Simulation summary

Calculations on a Ga atom (bonded to 5 O; 3.64 Å from the defect) at interstitial H (charge -1; as H on metal; nearest metals Zn at 1.6 Å, Zn at 1.8 Å, Ga at 2.8 Å, Zn at 2.9 Å and Zn at 2.9 Å) in a-GaZnO (Ga:Zn = 1:1) with r2SCAN meta-GGA (remark: not checked against measurements; a learned potential made the glass; usually not the lowest form at this charge; without the cell's charged background, about 0.2 eV higher per unit of positive charge; with the core hole its sign may differ) yield an initial-state gallium 1s core-electron binding energy minus its mean value in the film without defects of -0.42 eV and an initial-state gallium 1s core-electron binding energy minus that of the same atom without the defect of -0.15 eV.
Calculations on a Ga atom (bonded to 4 O; 3.98 Å from the defect) at an O vacancy holding one H (charge +1; as H on metal; the missing O was bonded to 1 Ga and 3 Zn; nearest metals Ga at 1.9 Å, Zn at 2.0 Å, Zn at 2.5 Å, Zn at 2.6 Å and Zn at 3.5 Å) in a-GaZnO (Ga:Zn = 1:2) with r2SCAN meta-GGA (remark: not checked against measurements; a learned potential made the glass; without the cell's charged background, about 0.2 eV higher per unit of positive charge; with the core hole its sign may differ) yield an initial-state gallium 1s core-electron binding energy minus its mean value in the film without defects of -0.10 eV and an initial-state gallium 1s core-electron binding energy minus that of the same atom without the defect of 0.09 eV.
Calculations on a Ga atom (bonded to 4 O; 3.83 Å from the defect) at interstitial H (charge -1; as H on metal; nearest metals Ga at 1.9 Å, In at 1.9 Å, Ga at 3.0 Å, Ga at 3.2 Å and Ga at 3.3 Å) in amorphous In-Ga-Zn oxide (In:Ga:Zn = 2:3:1) with r2SCAN meta-GGA (remark: not checked against measurements; a learned potential made the glass; usually not the lowest form at this charge; without the cell's charged background, about 0.2 eV higher per unit of positive charge; with the core hole its sign may differ) yield an initial-state gallium 1s core-electron binding energy minus its mean value in the film without defects of -0.12 eV and an initial-state gallium 1s core-electron binding energy minus that of the same atom without the defect of -0.06 eV.
Calculations on a Ga atom (bonded to 5 O; to 4 O without the defect; 3.53 Å from the defect) at an O vacancy (charge +2; the missing O was bonded to 1 In and 2 Ga; nearest metals In at 2.4 Å, Ga at 2.9 Å, In at 3.3 Å, Ga at 3.4 Å and Ga at 3.5 Å) in a-InGaO (In:Ga = 1:1) with r2SCAN meta-GGA (remark: not checked against measurements; a learned potential made the glass; includes a lasting rearrangement of the glass; without the cell's charged background, about 0.2 eV higher per unit of positive charge; with the core hole its sign may differ) yield an initial-state gallium 1s core-electron binding energy minus its mean value in the film without defects of 0.37 eV and an initial-state gallium 1s core-electron binding energy minus that of the same atom without the defect of -0.05 eV.